Computed values

Pd3RhCa4 (P4/mmm, No. 123), neutral rhodium-on-calcium antisite, 32-atom host supercell, chemical potentials taken from the elemental phases
functional: DFT-PBEsol
formation energy: 1.9 eV